Calculated properties

tetragonal Sn2Ge [P4_32_12], temperature: 600 by Boltzmann equation in PET-MAD, on a structure that the potential relaxed and DFT didn't => average lattice thermal conductivity at 600 K from the Boltzmann transport equation with a machine-learned potential 2.43 W m⁻¹ K⁻¹, highest principal lattice thermal conductivity at 600 K from the Peierls–Boltzmann equation with a machine-learned force field 2.72 W m⁻¹ K⁻¹, κ_L along the lowest-κ direction at 600 K (MLIP, BTE) 1.86 W m⁻¹ K⁻¹, ratio of maximum to minimum directional lattice thermal conductivity at 600 K from the Boltzmann transport equation with a machine learning interatomic potential 1.46, isotopically pure mean κ_L at 600 K (MLIP, BTE) 2.45 W m⁻¹ K⁻¹, average fractional linewidth Γ/ω at T = 600 K from the phonon BTE with an ML potential 3.20 %
cubic HfBi [P2_13] by r2SCAN => bulk resistivity at room temperature 26.0 μΩ cm
AlBO3 [Cc] by HSE06 => theoretical band gap 7.50 eV
trigonal W4ReN3 [P3m1] by r²SCAN, with independent particles => extinction coefficient κ of the film at a wavelength of 365 nm 2.53, index of refraction of the film at 365 nm 3.62
tetragonal CdGa2SiAs4 [I-42m] by r²SCAN+rVV10 => B_0 72 GPa
rhombohedral Zr6Al3BC7 [R3m], spin-orbit: if heavy by r2SCAN => electrical resistivity due to phonon scattering at 300 K in the direction of highest conductivity (r²SCAN plus any spin-orbit coupling correction) 23.85 μΩ cm, resistivity along the most resistive direction divided by that along the least resistive (r²SCAN, any spin-orbit correction included) 6.96, phonon-limited resistivity at 77 K from the Ziman formula (r2SCAN, including any spin-orbit correction) 2.09 μΩ cm, temperature coefficient of the phonon-limited resistivity at 300 K 0.486 % per K, electron transport relaxation time τ_tr at 300 K (Drude model, r2SCAN, incl. any SOC correction) 21.1 fs, plasma frequency ω_p (r²SCAN, with any spin-orbit correction) 2.64 eV
cubic Sc3Rh4In [Im-3m] by Meep, on r²SCAN => WGP extinction ratio at 365 nm 26.9 dB, WGP transmittance at 365 nm 66 %
Zn6GeO8 [P-42m] by HSE06 => theoretical smallest direct gap 3.02 eV
tetragonal Sr3LaO4 [I4/mmm] by r2SCAN => heat of formation -2.95 eV per atom
monoclinic Tl2TiO3 [C2/c] by r²SCAN+U => heat of formation -2.04 eV per atom
monoclinic ThRu4Sb2As10 [C2/m] by r2SCAN => modulus of elasticity in shear 88 GPa, E-modulus 216 GPa
tetragonal TlAlSe2 [I4/mcm] by HSE06 => theoretical band gap 0.98 eV
Sr2Fe3O3Se2 [Pbam] by r2SCAN => phonon mean free path at which the normalized cumulative κ_L reaches 0.5 (BTE with r2SCAN, T = 300 K) 8.7 nm, four-phonon (4ph) share of scattering among the phonons responsible for heat transport at 300 K from the Peierls–Boltzmann equation in r2SCAN 16.7 %
tetragonal K4Zn2Sn12Ge9 [P4_2/mmc], (112) surface by r2SCAN (remark: may be polar) => surface energy σ 0.62 J/m^2
monoclinic MgRhBi [P2_1/c] by r²SCAN+rVV10 => density 9.18 g cm⁻³, E_hull (compound itself excluded from the hull) 58 meV atom⁻¹, E_coh per atom 3.71 eV per atom, DOS(E_F) 0.28 per eV per atom
monoclinic Cs4CoTiO6 [C2/m] by r²SCAN+U => B_0 31 GPa
orthorhombic LaWB4 [Pbam] by HSE06 => magnetization M 0.00 Bohr magnetons per atom
hexagonal W15Te6Se10S14 [P-6] by r²SCAN with independent particles and HSE06's gap, where absorption reaches 1 per μm => E(α = 1 μm⁻¹) 1.16 eV
monoclinic Cu11Zn3GeS15 [Cm], wavelength: 555, thickness: 200 by r2SCAN => a* (+ red, − green) 16, b* component in CIE L*a*b* color space -11, C* value in CIELAB colour space 19, solar absorptivity of a planar surface 49 %, light transmittance τ_v of a layer of thickness 200 nm under daylight illumination 9 %, hyperbolic window width ΔE 0.00 eV
rhombohedral Au6Sn7Si3P12 [R3] by r²SCAN+rVV10 => volume 20.9 Å3/atom
cubic Ir2Si [Fm-3m], spin-orbit: if heavy by Ziman's formula (on r²SCAN's electron-phonon coupling, with PBEsol's spin-orbit correction) => phonon-limited TCR at 300 K (r2SCAN, including any SOC correction) 0.361 % per K
tetragonal RbNaMgSb [P4/nmm] by r²SCAN, for the best-conducting or the mean polarisation => lowest plasmon energy for the electric field along the most conductive direction or averaged over directions 1.43 eV
trigonal CaAs2O6 [P-31m] by first-order quasi-harmonic phonons in HSE06 (with r²SCAN's k-mesh correction) => max. CLTE in any direction (300 K, HSE06) 8.9 ×10⁻⁶ K⁻¹
trigonal Cu2Al3 [P-3m1] by r2SCAN => heat of formation -0.19 eV per atom